First-principles data

At the r2SCAN meta-GGA level, orthoferrite YFeO3 shows a largest altermagnetic splitting of 0.10 eV, a mean altermagnetic splitting of 0.019 eV and a lead of the best altermagnetic order over the best other of 35.7 meV per magnetic atom.
According to r2SCAN meta-GGA, Ag2PdAl (P2/m, no. 10) has a calculated band gap of 0.00 eV.
At the r2SCAN meta-GGA level, FeRhAl2 (Pmmn, no. 59) shows a volume of 13.2 Å³ per atom.
According to r2SCAN+U, Ni2SiO5 (P21/c, no. 14) has a largest atomic moment of 1.20 μB, a magnetisation of 0.27 T, a size of the spin polarisation at Fermi level of 100 % and a lead of parallel spins over the best other order of 14 meV per magnetic atom.
At the r2SCAN meta-GGA level, MoB2O6 (C2, no. 5) shows a shear modulus of 21 GPa and a Young's modulus of 50 GPa.
At the r2SCAN meta-GGA level, YCo3Ti2N4 (C2/m, no. 12) shows a formation energy of -1.09 eV per atom.
At the r2SCAN meta-GGA level, CsNi3Ag5 (P4/nmm) (remark: the magnetic order is undecided) shows a net magnetic moment of 0.23 μB per atom.
At the r2SCAN meta-GGA level, MnCo2Ge2 (P-3m1) shows a net magnetic moment of 0.00 μB per atom.
According to r2SCAN meta-GGA, FrWCl7 (P63/mmc) has a density of 3.10 g/cm³ and an energy above competing phases of 87 meV/atom.
According to r2SCAN+rVV10, Co2IrBi (C2/m, no. 12) has a density of 12.35 g/cm³, an energy above competing phases of 84 meV/atom, a cohesive energy of 4.97 eV/atom and a states at Fermi level of 0.71 per eV per atom.
At the BEEF-vdW against the same mixture relaxed again level, LiMn2Pd3 (Pmma, no. 51) (compare: mixture) shows an energy in BEEF-vdW above the mixture of its competing phases of -2 meV per atom.
At the HSE06 hybrid DFT level, La3YO6 (C2/m, no. 12) shows a calculated least direct gap of 5.21 eV and a calculated band gap with spin-orbit coupling of 5.02 eV.
According to r2SCAN meta-GGA, Na3FeSc2Ir2O9 (P-6m2, no. 187) has a bulk modulus of 138 GPa.
At the r2SCAN meta-GGA level, Co2NiSi (I-4m2, no. 119) shows a volume of 10.5 Å³ per atom.
At the r2SCAN+rVV10 level, InGaSb4 (Cm, no. 8) shows a formation energy of -0.11 eV per atom.
At the r2SCAN meta-GGA level, Cr3Ni3Pd (I4/mmm) shows a volume of 12.3 Å³ per atom.
At the r2SCAN meta-GGA level, Li5CuO3 (Cccm, no. 66) shows a bulk modulus of 89 GPa.
At the r2SCAN meta-GGA level, CdFe2Te4 (Pc, no. 7) shows a bulk modulus of 23 GPa.
At the r2SCAN meta-GGA level, dicobalt boride (Co2B) (I4/mcm, no. 140) shows a density of 8.29 g/cm³, an energy above competing phases of 9 meV/atom, a cohesive energy of 5.40 eV/atom and a states at Fermi level of 0.41 per eV per atom. In experiments on it, the density is 8100 kg/m³, or 8.1 g/cm³.
At the r2SCAN+rVV10 level, Co2Al2S5 (Pm) shows a volume of 18.9 Å³ per atom.
At the r2SCAN meta-GGA level, LiSrP (F-43m) shows a volume of 26.4 Å³ per atom.
At the r2SCAN+rVV10 level, RuInAs2 (Cmmm, no. 65) shows a calculated band gap of 0.00 eV.
At the r2SCAN+rVV10 level, LaVP2 (Cmm2, no. 35) shows a largest atomic moment of 0.38 μB, a magnetisation of 0.00 T and a size of the spin polarisation at Fermi level of 5 %.
At the rev-vdW-DF2 level, Cs2BaTiSe5 (Pnma) shows a net magnetic moment of 0.00 μB per atom.
At the r2SCAN+rVV10 level, Sn2IrO6 (Pnnm, no. 58) (remark: the magnetic order is undecided) shows a largest atomic moment of 0.45 μB, a magnetisation of 0.11 T, a size of the spin polarisation at Fermi level of 90 % and a lead of parallel spins over the best other order of 0.0 meV per magnetic atom.
According to r2SCAN+rVV10, SrMg2O3 (Pmmn, no. 59) has a formation energy of -2.96 eV per atom.
At the r2SCAN meta-GGA level, La2YCuO5 (C2/m, no. 12) shows a formation energy of -3.05 eV per atom.
According to r2SCAN meta-GGA, BaGeTeO6 (P312, no. 149) has a volume of 14.7 Å³ per atom.
According to r2SCAN meta-GGA, Sc3Ge (I-4, no. 82) has a net magnetic moment of 0.66 μB per atom.
At the r2SCAN meta-GGA level, MnAu2Sn3 (P-4m2, no. 115) shows a calculated band gap of 0.00 eV.
At the r2SCAN meta-GGA level, CuIrO4 (P21/c) shows a net magnetic moment of 0.00 μB per atom.
At the r2SCAN+rVV10 level, Hf2Si3Bi2 (Pmmn, no. 59) shows a volume of 20.5 Å³ per atom.